Computed values

We ran rev-vdW-DF2//r2SCAN+rVV10 on MoO2Cl2 adsorbed on a full inhibitor layer of aniline (bound by aniline → C6H6N* + ½ H2; 2.7 per nm²) on bare W(110) (1.48 nm² cell) (remark: not checked against measurements) and found that its energy of molecular adsorption, with negative values meaning bound is -2.43 eV.

When H2O adsorbed on a full inhibitor layer of 1-hexyne (bound by BuCCH → C6H9* + ½ H2; 6.1 per nm²) on clean (111) surface of copper (1.48 nm² cell) is calculated with optB88-vdW//r2SCAN+rVV10 (remark: r2SCAN+rVV10 missed its lab check on layers' densities and losses; includes a rearrangement of the surface), the energy of molecular adsorption, with negative values meaning bound is -0.11 eV.

We ran optB88-vdW//r2SCAN+rVV10 on RuO4 adsorbed on a full inhibitor layer of hexanethiol (bound by HexSH → C6H13S* + ½ H2; 5.6 per nm²) on bare TiN(100) slab (1.78 nm² cell) (remark: not checked against measurements) and found that its energy of molecular adsorption, with negative values meaning bound is -0.59 eV.

When tetrakis(dimethylamido)hafnium adsorbed on a full inhibitor layer of 1-octanethiol (bound by OctSH + OH* → C8H17S* + H2O; 4.2 per nm²) on amorphous HfO₂ with 6.7 OH/nm² (1.19 nm² cell) is calculated with HSE06-D3(BJ)//r2SCAN+rVV10 (remark: not checked against measurements; one patch of a glass that a learned potential made), the energy of molecular adsorption, with negative values meaning bound is -0.65 eV.

When HfCl4 adsorbed on a full inhibitor layer of phenylphosphonic acid (bound by PhPO3H2 + OH* → PC6H6O3* + H2O; 3.4 per nm²), less one molecule per cell, on amorphous SiO₂ with 4.1 OH/nm² (1.45 nm² cell) is calculated with HSE06-D3(BJ)//r2SCAN+rVV10 (remark: not checked against measurements; one patch of a glass that a learned potential made; the slab has a lower form), the energy of molecular adsorption, with negative values meaning bound is -2.02 eV.

We ran rev-vdW-DF2//r2SCAN+rVV10 on tricarbonyl(trimethylenemethane)ruthenium adsorbed on a full inhibitor layer of aniline (bound by aniline → C6H6N* + ½ H2; 4.0 per nm²), less one molecule per cell, on Ru(0001) with O adatoms occupying 25% of the hcp hollow sites in a (2×2) array (1.76 nm² cell) (remark: not checked against measurements) and found that its energy of molecular adsorption, with negative values meaning bound is -0.82 eV.